{"compound": "Li2MgCuF6", "space_group": "P4/mmm", "method": "r2SCAN+D3(BJ)", "density [g/cm³]": 3.075, "mean distance to the nearest neighbour [Å]": 2.087, "lattice constant a [Å]": 3.890, "lattice constant c [Å]": 7.697, "mean distance from the Cu site to its 4 nearest neighbours [Å]": 1.941}
{"compound": "CrCo3S6", "space_group": "R-3, no. 148", "method": "PBEsol", "density [g/cm³]": 4.964, "mean distance to the nearest neighbour [Å]": 2.223, "lattice constant a [Å]": 5.765, "lattice constant c [Å]": 14.68, "mean distance from the Co site to its 6 nearest neighbours [Å]": 2.238}
{"compound": "Fe5Co2Sn", "space_group": "I4/mmm", "method": "r²SCAN", "density [g/cm³]": 8.417, "mean distance to the nearest neighbour [Å]": 2.505, "lattice constant a [Å]": 4.024, "lattice constant c [Å]": 12.57, "mean distance from the Fe site to its 12 nearest neighbours [Å]": 2.664}
{"compound": "V3Se4Te2", "space_group": "P3m1, no. 156", "method": "r2SCAN+D3(BJ)", "density [g/cm³]": 5.878, "mean distance to the nearest neighbour [Å]": 2.565, "lattice constant a [Å]": 3.415, "lattice constant c [Å]": 20.24, "mean distance from the V site to its 6 nearest neighbours [Å]": 2.565}
{"compound": "AlB4NP4", "space_group": "R3m, no. 160", "system": "P = 20 GPa", "method": "r²SCAN", "density [g/cm³]": 3.281, "mean distance to the nearest neighbour [Å]": 1.837, "shortest distance from P to its first shell of neighbours [Å]": 1.853, "longest distance from P to its first shell of neighbours [Å]": 1.902, "change in volume [%]": -12.16}
{"compound": "ZrAuCuIn", "space_group": "F-43m, no. 216", "method": "r²SCAN", "density [g/cm³]": 10.75, "mean distance to the nearest neighbour [Å]": 2.860, "lattice constant a [Å]": 6.605, "mean distance from the Au site to its 8 nearest neighbours [Å]": 2.860}
{"compound": "C2Cl4N3Bi", "space_group": "Cmcm", "method": "r2SCAN+D3(BJ)", "density [g/cm³]": 3.397, "mean distance to the nearest neighbour [Å]": 1.719, "lattice constant a [Å]": 7.781, "lattice constant b [Å]": 13.50, "lattice constant c [Å]": 7.761, "mean distance from the Bi site to its 2 nearest neighbours [Å]": 2.272}
{"compound": "Ir2Cu2Al3", "space_group": "I4mm", "method": "r²SCAN", "density [g/cm³]": 10.74, "mean distance to the nearest neighbour [Å]": 2.531, "lattice constant a [Å]": 2.991, "lattice constant c [Å]": 20.47, "mean distance from the Ir site to its 8 nearest neighbours [Å]": 2.592}
{"compound": "MgLi8", "space_group": "I4/mmm, no. 139", "method": "r²SCAN", "density [g/cm³]": 0.710, "mean distance to the nearest neighbour [Å]": 3.032, "lattice constant a [Å]": 9.581, "lattice constant c [Å]": 4.070, "mean distance from the Li site to its 12 nearest neighbours [Å]": 3.091}
{"compound": "Ru6Cd5P", "space_group": "Immm, no. 71", "method": "r²SCAN", "density [g/cm³]": 10.35, "mean distance to the nearest neighbour [Å]": 2.539, "lattice constant a [Å]": 4.407, "lattice constant b [Å]": 6.625, "lattice constant c [Å]": 13.19, "mean distance from the Cd site to its 14 nearest neighbours [Å]": 2.990}
{"compound": "Cd2HgS3", "space_group": "Imm2, no. 44", "method": "r²SCAN", "density [g/cm³]": 5.612, "mean distance to the nearest neighbour [Å]": 2.552, "lattice constant a [Å]": 4.180, "lattice constant b [Å]": 12.52, "lattice constant c [Å]": 5.897, "mean distance from the S site to its 4 nearest neighbours [Å]": 2.556}
{"compound": "In2Ga4P3Sb3", "space_group": "P3m1, no. 156", "method": "r²SCAN", "density [g/cm³]": 5.080, "mean distance to the nearest neighbour [Å]": 2.493, "lattice constant a [Å]": 4.198, "lattice constant c [Å]": 20.70, "mean distance from the Ga site to its 4 nearest neighbours [Å]": 2.528}
{"compound": "Mo3Ni2AgAl15", "space_group": "Cm, no. 8", "method": "r²SCAN", "density [g/cm³]": 4.780, "mean distance to the nearest neighbour [Å]": 2.641, "lattice constant a [Å]": 4.955, "lattice constant b [Å]": 8.569, "lattice constant c [Å]": 15.11, "β of the conventional cell [°]": 96.11}
{"compound": "Cu2AgAsSeS3", "space_group": "Cm, no. 8", "method": "PBEsol", "density [g/cm³]": 5.072, "mean distance to the nearest neighbour [Å]": 2.304, "lattice constant a [Å]": 7.818, "lattice constant b [Å]": 7.813, "lattice constant c [Å]": 6.472, "β of the conventional cell [°]": 126.5}
{"compound": "MgZrRhIn", "space_group": "F-43m, no. 216", "method": "r²SCAN", "density [g/cm³]": 7.702, "mean distance to the nearest neighbour [Å]": 2.858, "lattice constant a [Å]": 6.599, "mean distance from the Rh site to its 8 nearest neighbours [Å]": 2.858}
{"compound": "VCr5RhNi", "space_group": "Pmm2, no. 25", "method": "PBEsol", "density [g/cm³]": 8.389, "mean distance to the nearest neighbour [Å]": 2.266, "lattice constant a [Å]": 4.534, "lattice constant b [Å]": 4.539, "lattice constant c [Å]": 4.545, "mean distance from the Cr site to its 14 nearest neighbours [Å]": 2.638}